Computed values

tetragonal SrCs2F4 [I4/mmm], at 2 GPa by r2SCAN meta-GGA → lowest zone-centre optic mode frequency (negative when imaginary) 41.40 cm⁻¹
cubic Al2RhNi [Fm-3m] by r2SCAN meta-GGA → V/N 12.6 Å³ per atom
tetragonal GaHg2AgO4 [I-42m] by DFT (PBEsol) → heat of formation -0.68 eV per atom
tetragonal Pb2ZnCdAs4 [I-4] by DFT (PBEsol) → V/N 27.8 Å³ per atom